DFT results

* CoPO4 (space group #63): HSE06 hybrid DFT computed band gap 2.75 eV
* TcLa15O16Se4S8 (space group #25): HSE06 hybrid DFT computed band gap 2.83 eV